Simulation summary

Within HSE06 on r²SCAN+rVV10 geometries, layered hexagonal (held flat) GaN with Zn on 8.33% of the cation sites and Ta on 4.17% of the cation sites (stress-free, one quasi-random Ga42Zn4Ta2N48 cell) (remark: not checked against measurements) is found to have an energy relative to the wurtzite phase of 415.1 meV per formula unit.
A potassium dopant on a silicon site in zinc-blende GeSi was studied in hybrid DFT (HSE06) (remark: a further charge may be stable), where its highest stable charge equals 1 e.
Within transition-state theory on r²SCAN+rVV10, the reaction Si-O + H2O → Si-OH + H-O of one molecule with one Si-O bond in amorphous HfSiO4 (at one 1.59 Å bond picked for a low transition state, with the attacked Si bonded to 4 O, and the leaving O to 1 Si and 1 Hf at an angle of 117° to the bond) (remark: not checked against measurements; a learned potential made the glass; other bonds change too; includes the molecule's move from another atom, where it may react more easily; the attacked bond doesn't fully break; no tunnelling or back reaction) is found to have a log10 of the prefactor in s⁻¹ (including the zero-point term, 25 °C) of 13.0, a log10 of the prefactor in s⁻¹ (including the zero-point term, 400 °C) of 12.9 and a log10 of the prefactor in s⁻¹ (including the zero-point term, 900 °C) of 13.0.
Within ωB97M-V//ωB97X-D3(BJ), fragmentation of a free AsCl molecule into As⁺ + Cl⁻ by inelastic electron scattering (remark: not checked against measurements; an atom's spin-orbit lowering may be too small) is found to have a thermochemical threshold energy at 0 K of 9.20 eV.
Ta adatom on Si-terminated CoSi2(111) (fluorite structure), one per surface cell (as-cut d12 = 0.77 Å, second layer (Co), 147 Å² surface cell) was studied in PBEsol + Boltzmann transport (remark: the same calculation in r2SCAN missed its lab check on pure metals), where its diffuseness 1 - p of electron scattering (share of drift momentum lost, 0 if specular) equals 0.670, its added resistivity times thickness per surface of a thick film equals 12.44 μΩ cm nm, its diffuse-scattering cross-section per defect equals 49.2 Å² and its rise in resistivity times thickness over the clean surface's, scaled to one defect per nm² equals 9.15 μΩ cm nm.
Within optB88-vdW//rev-vdW-DF2, the elementary step CH2C(CH)CH2* → CH2C(C)CH2* + H* on β-Mo2N(001) (Mo/N termination) (remark: the same calculation in rev-vdW-DF2 missed its lab check; the program warned about an electronic state) is found to have an activation barrier from the adsorbed reactant of 0.25 eV.
the reaction Mo(EtCp)* + H* → Mo* + EtCpH* on Mo(110) (EtCpH: 1-ethylcyclopentadiene) was studied in r²SCAN+rVV10//rev-vdW-DF2 (remark: the same calculation in rev-vdW-DF2 missed its lab check; the saddle is only one stage's, and another may be higher; DFT didn't follow the whole path), where its activation barrier from the separately adsorbed reactants equals 2.02 eV.
Within DFT (r2SCAN), Al on Zr's site in a stack of orthorhombic Hf0.5Zr0.5O2 between W(001) electrodes with 6.0 more O per nm² (defect density 7.5×10¹³ cm⁻², site with O coordination number 7 in orthorhombic-phase Hf0.5Zr0.5O2, 3.1 Å from the outer plane of the electrode at interface 1) (remark: one site in one model; not checked against measurements) is found to have a formation energy at the electrode's Fermi level (against fcc Al and hcp Zr) of 1.68 eV.
chlorine transfer from adsorbed bis(cyclopentadienyl)scandium chloride to adsorbed AlCl3 giving surface-bound ScCp2 and AlCl4 on Al3Sc(111) terminated by aluminum and scandium was studied in rev-vdW-DF2 (remark: this method missed its lab check; further bonds break past the saddle; the top lies below the separated reactants or products), where its activation barrier from the separately adsorbed reactants equals 0.46 eV.
gaseous TaS2 (name: tantalum disulfide) was studied in ωB97X-D3(BJ), where its harmonic wavenumber (mode 1 of 3 in ascending order) equals 169 cm-1, its harmonic wavenumber (mode 2 of 3 in ascending order) equals 558 cm-1 and its harmonic wavenumber (mode 3 of 3 in ascending order) equals 575 cm-1.
neutral Si–N bond hydrolysis in Si(OH)3–N(CH3)2 (SiCN cluster model) in water (microsolvated by 3 additional waters, in pure water, associative channel) was studied in ωB97M-V/SMD//B3LYP-D4 (remark: this method missed its lab check; ωB97M-V's Si-N barriers are far below those from measured etch rates), where its gas-phase electronic part of the Gibbs energy barrier at 25 °C equals -21.1 kJ/mol, its continuum solvation part of the Gibbs energy barrier at 25 °C equals 9.7 kJ/mol, its zero-point part of the Gibbs energy barrier at 25 °C equals 11.4 kJ/mol, its thermal enthalpy part of the Gibbs energy barrier at 25 °C equals -5.3 kJ/mol and its entropic (-TΔS) part of the Gibbs energy barrier at 25 °C equals 54.3 kJ/mol.
Within RPBE, an isolated Co adatom on 1 ML pseudomorphic Ni/Co(0001) (remark: the added element's arrangement is assumed) is found to have a distance to the nearest Ni atom (at its lowest site) of 2.31 Å, a height above the clean surface's outermost atom (at its lowest site) of 1.77 Å, a Bader charge (at its lowest site) of 0.16 e, a magnitude of its Hirshfeld spin moment (at its lowest site) of 2.21 μB and an energy in the hcp hollow less that in the fcc hollow of -0.052 eV.
Within TASK on r²SCAN geometries, InGaZnO4 (R3m) with Sb on 6.25% of the Ga sites (7.7×10²⁰ cm⁻³) (crystal with Ga and Zn in separate layers, periodic array of neutral dopants, at the undoped r2SCAN lattice, no spin-orbit coupling) (remark: not checked against measurements) is found to have a band velocity relative to the undoped band's (corrected for the array's band folding, conduction band, at the level that one electron per dopant would reach) of 0.92, a spectral weight kept by the unfolded band (conduction band, at the level that one electron per dopant would reach) of 82 %, a share of the band on Sb (conduction band, at the level that one electron per dopant would reach) of 2.8 % and a share of the band on the replaced atom before doping (conduction band, at the level that one electron per dopant would reach) of 1.1 %.
Within r²SCAN+rVV10//rev-vdW-DF2, the dissociation of adsorbed SiH3F into adsorbed SiH2F and H on Ir(211) (remark: not checked against measurements; a pose with a barely broken bond is lower) is found to have a reaction energy (each species adsorbed separately) of -2.11 eV.
the gas-phase electron-impact dissociative ionization e + C6F12O → (CF3)2CFCO⁺ + C2F5 + 2e (parent molecule: perfluoro(2-methyl-3-pentanone)) was studied in ωB97M-V//ωB97X-D3(BJ), where its thermochemical threshold energy at 0 K equals 11.76 eV.
Within ωB97M-V//ωB97X-D3(BJ), gas-phase fragmentation of the AlH3(CO)⁻ anion to AlH2(CO)⁻ and atomic hydrogen (remark: not checked against measurements) is found to have a dissociation energy at 0 K of 2.97 eV.
Si-terminated hexagonal MoSi2(10-11) with adsorbed SiF3I was studied in rev-vdW-DF2, where its F-Si bond length within the adsorbate equals 1.58 Å and its Si-I bond length within the adsorbate equals 2.41 Å.
the polar Pca2₁ phase of ZrO2 with 3.12 cat.% Mg and 6.25 cat.% Ta (zero pressure, one Zr29Ta2MgO64 SQS) was studied in DFT (LDA) (remark: not checked against measurements), where its Hill bulk modulus equals 219 GPa and its Hill shear modulus equals 108 GPa.
Within HSE06 at r²SCAN's lattice, a complex of an aluminum dopant on a gallium site and an oxygen vacancy defect in IGZO (InGaZnO4) [P2/m] (Ga/Zn row ordering, q = +2, point group C1) (remark: the structure may be metastable in r2SCAN) is found to have a mean distance from Al to 3 O neighbours (for the defect's Al) of 1.756 Å.
Within DFT (r2SCAN), an interstitial O2 molecule in amorphous In-Ga-Zn oxide (In:Ga:Zn = 1:4:1) (charge 0, as a triplet O2 molecule, with O bonded to no metal, and O bonded to no metal) (remark: a learned potential made the glass) is found to have a O-O bond length of 1.212 Å, a highest harmonic wavenumber of the defect's atoms, with the host held of 1532 cm-1 and a mean Bader charge of that O of -0.07 e.
the gas-phase dissociative ionization e⁻ + SiHEt → SiEt + H⁺ + 2 e⁻ was studied in r²SCAN-D4//ωB97X-D3(BJ) (remark: not checked against measurements), where its thermochemical threshold energy at 0 K equals 16.73 eV.
Within harmonic transition-state theory on optB88-vdW//rev-vdW-DF2, H2O* + I* → HI* + OH* on the Si-terminated PtSi(011) surface (b < a < c) (remark: the same calculation in rev-vdW-DF2 missed its lab check on barriers) is found to have a log10 of the forward rate constant in s⁻¹ (200 °C, per site at unit coverages) of 9.8, a log10 of the forward rate constant in s⁻¹ (300 °C, per site at unit coverages) of 10.2, a log10 of the forward rate constant in s⁻¹ (400 °C, per site at unit coverages) of 10.6 and a log10 of the backward rate constant in s⁻¹ (300 °C, per site at unit coverages) of 10.8.
Within RPBE//rev-vdW-DF2, Rh(acac)2 adsorbed on Rh(111) precovered with 23.5 B per nm² (1.57 nm² cell, acac: acetylacetonate) (remark: the same calculation in rev-vdW-DF2 missed its lab check on clean surfaces; the surface itself rearranges; the layer rearranges into a higher form than its reference, and a lower one may exist; the layer has a lower arrangement that the search missed; the search may have missed a lower arrangement of the layer) is found to have a formation energy (against Rh(s), CH4(g), H2O(g) and H2(g)) of 11.98 eV.
Within DFT (r2SCAN), missing oxygen atom in amorphous In-Zn oxide with an In-to-Zn atomic ratio of 2:1 (168-atom model no. 4) (remark: a learned potential made the glass; not checked against measurements) is found to have a mean energy over all O sites, relative to the most stable form found (charge +2, each only locally relaxed) of 1.41 eV and a standard deviation of the energy over all O sites (charge +2, each only locally relaxed) of 0.57 eV.
A recoiling Si atom in Si [Fd-3m] (bonded to 4 Si, 144-atom cell at 0 K, kicked about 3° off [221], 19° from pointing at a bonded neighbour, on a line that passes 0.8 Å from the Si atom 2.2 Å ahead, one trajectory after a recoil of 15.7 eV) was studied in r²SCAN molecular dynamics, where its time of the highest potential energy equals 91.2 fs, its distance of the struck atom from its site (at the highest potential energy) equals 2.31 Å and its closest Si-Si approach in the cell equals 1.66 Å.
Within ωB97M-V//r²SCAN+rVV10, the etch reaction SrF2(s) + C2H6(g) → SrF(C2H5)(g) + HF(g) of bulk SrF2 [Fm-3m] (remark: only r2SCAN+rVV10 has a lab check's verdict) is found to have an overall reaction energy per atom removed of 7.51 eV.
Within ωB97M-V//PBE0-D3(BJ), the gas-phase reaction SeMe(OiPr) → SeMe + OiPr (remark: not checked against measurements) is found to have a bond dissociation enthalpy at 298 K of 222.6 kJ/mol, a Gibbs energy of reaction at 298 K and 1 bar of 173 kJ/mol, a Gibbs energy of reaction at 500 K and 1 bar of 138 kJ/mol and a Gibbs energy of reaction at 700 K and 1 bar of 103 kJ/mol.
Ti segregant at the N-terminated Cu(111)/TiN(111) coincidence interface (area per solute 0.66 nm², supercell with 4:3 surface cells, rotation angle 30°, in-plane strains in TiN of -2.4% and -2.4%) was studied in DFT (r2SCAN) (remark: this method missed its lab check; an idealized interface, with no sites tried inside the TiN; the two sides sheared, so it depends on the coverage), where its Rice-Wang change in the work of separation per solute atom (negative if embrittling) (solute on the Cu fracture surface) equals 2.62 eV and its change in the work of separation per area (solute on the Cu fracture surface) equals 0.63 J/m².
An N atom (in F5H5HfN3W; bonded to W and Hf; accepting an H bond from N) of the adsorbed product of the step Hf-N-H* + WF6 → Hf-N-WF5* + HF (earlier: HfCl4 binds at N-H and loses Cl as HCl, then NH3 replaces the grafted group's Cl with NH2, releasing HCl (three times)) on NH2/NH-terminated β-Si3N4(0001) with 6.0 NH2 nm⁻² and 6.0 NH nm⁻² (coverage 0.67 × 10¹⁴ cm⁻²) was studied in r²SCAN ΔSCF on r²SCAN+rVV10 geometries (remark: its lab check passed, but had no case like this; the product may have lower forms), where its core-level N 1s binding energy (from the vacuum level of the adsorbate-free surface, calibrated to one measured line) equals 400.46 eV, its core-level N 1s binding-energy shift (relative to the substrate's own line) equals 0.04 eV, its initial-state part of the N 1s shift (relative to the substrate's own line) equals 0.22 eV and its final-state (screening) part of the N 1s shift (relative to the substrate's own line) equals -0.18 eV.
A Ga atom (bonded to 5 O; 3.89 Å from the defect) at an O vacancy (charge +2; the missing O was bonded to 3 In and 1 Ga; nearest metals Ga at 2.1 Å, In at 2.2 Å, In at 2.6 Å, In at 2.6 Å and Ga at 3.3 Å) in amorphous In-Ga oxide (In:Ga = 2:1) was studied in DFT (r2SCAN) (remark: not checked against measurements; a learned potential made the glass; without the cell's charged background, about 0.2 eV higher per unit of positive charge; with the core hole its sign may differ), where its initial-state Ga 1s binding-energy shift (relative to its element's mean in the defect-free film) equals 0.33 eV and its initial-state Ga 1s binding-energy shift (relative to the same atom without the defect) equals 0.01 eV.
A carbon dopant on an oxygen site in baddeleyite (zirconia) (charge -1, spin 1/2, on the O site with 4 Zr at a mean 2.21 Å, about C1 symmetry, nucleus: O with 4 Zr at 2.14 to 2.32 Å, 2.69 Å from the atom with the most spin) was studied in hybrid DFT (HSE06) (remark: this charge is never the stable one), where its isotropic ¹⁷O hyperfine coupling a equals -16.9 MHz, its axial ¹⁷O hyperfine coupling b (A∥ = a + 2b) equals -5.26 MHz, its quadrupole coupling eQVzz/h of ¹⁷O equals -0.82 MHz, its field-gradient asymmetry η equals 0.40, its net spin on the atom (in its Voronoi cell) equals 0.035 electrons and its net s spin on the atom (in its PAW sphere) equals 0.002 electrons.
Al3Ni [Pnma] (r2SCAN structure, axes c < a < b) was studied in LAK, where its ballistic conductance per area (across the (001) plane) equals 0.475 ×10¹⁵ S/m², its ballistic conductance per area (across the (100) plane) equals 0.426 ×10¹⁵ S/m², its ballistic conductance per area (across the (010) plane) equals 0.537 ×10¹⁵ S/m², its ballistic conductance per area (across the (110) plane) equals 0.492 ×10¹⁵ S/m², its ballistic conductance per area (across the (101) plane) equals 0.458 ×10¹⁵ S/m² and its ballistic conductance per area (across the (011) plane) equals 0.488 ×10¹⁵ S/m².